Computed values

1. Ca3Al2N4 [C2/c]: DFT (r2SCAN) mean longitudinal polar phonon 65 meV
2. SrYCuSe2S [Cmcm]: DFT (r2SCAN) mean longitudinal polar phonon 27 meV
3. SrCaAuSb [F-43m]: r2SCAN+rVV10 and r2SCAN mean longitudinal polar phonon 20 meV
4. SrAg2GeSe2S2 [C2]: DFT (r2SCAN) mean longitudinal polar phonon 19 meV
5. InSbO4 [P2_1/c]: DFT (r2SCAN) mean longitudinal polar phonon 67 meV
6. CaLaAsS [R3m]: r2SCAN+rVV10 and r2SCAN mean longitudinal polar phonon 32 meV
7. Ca2SnO2Se2 [C2/m]: DFT (r2SCAN) mean longitudinal polar phonon 38 meV
8. WSeS [P-3m1]: r2SCAN+rVV10 and r2SCAN mean longitudinal polar phonon 33 meV
9. LaMoN3 [R3c]: DFT (r2SCAN) mean longitudinal polar phonon 67 meV
10. stannite-type CuZn2InSe4: DFT (r2SCAN) mean longitudinal polar phonon 27 meV
11. Cu3POSe3 [Cm]: DFT (r2SCAN) mean longitudinal polar phonon 25 meV
12. In2S3 [I4_1/amd]: DFT (r2SCAN) mean longitudinal polar phonon 36 meV
13. Ba3TaAs3O [Pnma]: r2SCAN+rVV10 and r2SCAN mean longitudinal polar phonon 20 meV
14. Ga2TiO5 [P2_1]: DFT (r2SCAN) mean longitudinal polar phonon 75 meV
15. SrP [P-62m]: r2SCAN+rVV10 and r2SCAN mean longitudinal polar phonon 31 meV
16. Y3SbO3 [C2/m]: DFT (r2SCAN) mean longitudinal polar phonon 44 meV
17. Sr2ZnBiP [P2_1/m]: r2SCAN+rVV10 and r2SCAN mean longitudinal polar phonon 21 meV
18. CaGaAlSe4 [P4/nbm]: r2SCAN+rVV10 and r2SCAN mean longitudinal polar phonon 30 meV
19. AlGeTe3 [P-31m]: r2SCAN+rVV10 and r2SCAN mean longitudinal polar phonon 29 meV
20. TlSmSe2 [R-3m]: r2SCAN+rVV10 and r2SCAN mean longitudinal polar phonon 20 meV
21. orthorhombic SnS [Pnma]: r2SCAN+rVV10 and r2SCAN mean longitudinal polar phonon 33 meV
22. HgBeS2 [Cm]: DFT (r2SCAN) mean longitudinal polar phonon 27 meV
23. BaCu2Te2 [Pnma]: r2SCAN+rVV10 and r2SCAN mean longitudinal polar phonon 16 meV
24. La2CuAlS5 [Cmc21]: DFT (r2SCAN) mean longitudinal polar phonon 32 meV
25. BaBi2SnS6 [R3]: r2SCAN+rVV10 and r2SCAN mean longitudinal polar phonon 29 meV
26. CuCo4AlSe8 [F-43m]: DFT (r2SCAN) mean longitudinal polar phonon 34 meV
27. Lu11Y5O24 [C2]: DFT (r2SCAN) mean longitudinal polar phonon 71 meV
28. In4GeS4 [Pa-3]: DFT (r2SCAN) mean longitudinal polar phonon 34 meV
29. BaAg2SiS4 [I222]: DFT (r2SCAN) mean longitudinal polar phonon 25 meV
30. spinel MgSc2Se4: DFT (r2SCAN) mean longitudinal polar phonon 36 meV
31. Ba3Se2S [P-3m1]: r2SCAN+rVV10 and r2SCAN mean longitudinal polar phonon 25 meV
32. LuCuW2O8 [P2/c]: DFT (r2SCAN) mean longitudinal polar phonon 47 meV